Computed values

Crystal, Space group, Method, Wavenumber of the lowest-lying optical phonon at the Brillouin zone centre (negative if imaginary) [cm-1], λep, 300 K electron mean free path [nm]
Zr6AuGa, Pm-3, DFT-PBEsol, 101.1, 0.591, 5.037